## PbSn₃Cs₄I₁₂ (space group #6)
PBE0 results
remark: doubtful: it includes the strain energy of another functional's geometry
energy of mixing from CsPbI3 and CsSnI3 in the Pnma structure: 0.151 meV/atom